## Ag3Al in C2/m, monoclinic
r²SCAN results
unit-cell parameter a: 5.744 angstrom
unit-cell edge length b: 5.742 angstrom
cell length c: 8.560 angstrom
density: 8.751 g cm⁻³
average nearest-neighbor distance ⟨d_NN⟩: 2.846 angstrom
conventional unit-cell parameter β: 109.5 deg
experiment: Ag3Al (Mn type (cP20), P4332): density = 8.7 g/cm³

## Mg2LaAs2, (10-11) film, about 10 Å thick (on the ordered crystal's own axes), with Sb for the outermost As
GGA-PBEsol results
average nearest-neighbor distance ⟨d_NN⟩: 2.765 angstrom
thickness excluding van der Waals radii: 9.989 angstrom
nearest-neighbour distance from a substitution site to the rest of the slab: 2.750 angstrom

## Ca2Pt2Pd2P3(100) surface in I-4m2, tetragonal, d_slab = 6.1 Å
optB88-vdW results
WF: 4.4 eV

## Ba3Ga2Al3 in P6_3/mmc, hexagonal
HSE results
density of states within about 0.4 eV of the Fermi energy: 0.340 states/eV per atom

## ordered MgSn0.5Si0.5N2 in P2_1, monoclinic, Vac_Mg[0] center (site 2 of 2), 32-site supercell, all Δμ = 0 relative to the elemental phases
revTPSS results
remark: doubtful: it includes the strain energy of another functional's geometry
E_form: 6.5 eV

## HfZr2STe5 in Cm, monoclinic
r²SCAN+D3(BJ) results
unit-cell parameter a: 15.02 angstrom
unit-cell edge length b: 3.909 angstrom
cell length c: 9.586 angstrom
density: 6.393 g cm⁻³
average nearest-neighbor distance ⟨d_NN⟩: 2.769 angstrom
conventional unit-cell parameter β: 107.9 deg

## Ba3Ti2S7 in I4/mmm, neutral Ba vacancy (9-fold site), 24-atom cell, from the pure elements
WC results
remark: doubtful: it includes the strain energy of another functional's geometry
E_form: 6.9 eV

## ordered Cd0.25Hg0.25Zn0.5Se in Pm, monoclinic
r²SCAN results
direction-averaged hole mass m_h (harmonic mean): 0.224 m₀
G_Hill: 19.71 GPa
Young's modulus E in the Hill approximation: 52.89 GPa
maximum zone-centre phonon frequency ω_max of the modelled cell: 209.5 cm^-1
polycrystalline Poisson's ratio ν (Hill average): 0.342
longitudinal acoustic velocity (polycrystalline average): 3.662 km/s

## InGa5P4As2 in Cm, Zn substituting for Ga (site 4 of 5), 1 in 15
GGA-PBEsol results
substitutional energy: 0.7 eV

## Cd2ZnS2Te(100) surface in Imm2, orthorhombic, d_slab = 8.3 Å
r²SCAN+D4 results
EA: 3.9 eV

## Ba2GaSi3 in Fmmm, orthorhombic, Ga_i[0] center, 24 atoms/cell
GGA-PBEsol results
density of states within about 0.4 eV of the Fermi energy: 0.513 states/eV per atom

## Eu2ZnIn3 in Cm
PET-OMat-S (machine-learned potential) results
bulk elastic modulus: 40 GPa

## Ag3SO4F in P-43m, cubic, Cd_Ag center, sublattice concentration 1/12
GGA-PBEsol results
remark: doubtful
substitutional energy: -1.2 eV

## Sc2RhPd in Immm, orthorhombic
r²SCAN+D3(BJ) results
density of states within about 0.4 eV of the Fermi energy: 0.561 states/eV per atom

## D011 nickel trialuminide, Ga_Ni center, sublattice concentration 1/8
r²SCAN results
unit-cell parameter a: 6.530 angstrom
unit-cell edge length b: 7.431 angstrom
cell length c: 4.836 angstrom
average bond length at the dopant site (9 nearest neighbors): 2.622 angstrom
volumetric strain based on volume per atom: 2.447 %

## CoNiGe in Pmc2_1, orthorhombic
r²SCAN+rVV10 results
remark: doubtful: it includes the strain energy of another functional's geometry
ΔH_f: -0.1 eV atom⁻¹

## V3Mo4 in R-3, Cr substituting for Mo (next to 2 Mo and 6 V), 1 in 16
DFT-LDA results
remark: doubtful: it includes the strain energy of another functional's geometry
substitutional energy: 0.3 eV

## In3GaAl3N7 in Cm, monoclinic, C_N center (site 7 of 7), sublattice concentration 1/21
GGA-PBEsol results
remark: doubtful: the cell isn't fully relaxed
calculated maximum gap around the Fermi energy: 0.471 eV
calculated energy separation between the highest filled and lowest empty states: 0.000 eV

## BaAgF5 in P-1, triclinic
vdW-DF2 results
remark: doubtful: it includes the strain energy of another functional's geometry
ΔH_f: -2.5 eV atom⁻¹

## Ir2RhNiAl4 in P4mm, tetragonal, Vac_Al[0] center (next to 6 Al, 4 Ir and 4 Ni), 32-site supercell, all Δμ = 0 relative to the elemental phases
MACE-MPA-0 (machine-learned potential) results
E_form: 2.6 eV

## NbCo5 in Cmmm, orthorhombic
MACE-MPA-0 (machine-learned potential) results
remark: without LO-TO splitting
highest-frequency Γ mode without LO–TO splitting: 236 cm^-1

## MnFeCo2Ni6 in P21/m
PET-OMat-S (machine-learned potential) results
G_Hill: 84.86 GPa
Young's modulus E in the Hill approximation: 219.9 GPa
maximum zone-centre phonon frequency ω_max of the modelled cell: 290.9 cm^-1
ΔH_mix relative to MnFe3Ni6 (P21/m) and MnCo3Ni6 (P21/m): -6.763 meV atom⁻¹
polycrystalline Poisson's ratio ν (Hill average): 0.296
longitudinal acoustic velocity (polycrystalline average): 5.812 km/s

## Cu3Nb2O8(010) surface in P-1, triclinic, d_slab = 14.4 Å
HSE results
remark: not the ground state; doubtful: it includes the strain energy of another functional's geometry
specific surface energy: 2.5 J/m²

## Nb2Mn3Rh in P6_3/mmc, hexagonal, Vac_Mn[0] center, 36-site supercell, all Δμ = 0 relative to the elemental phases
r²SCAN results
E_form: 2.1 eV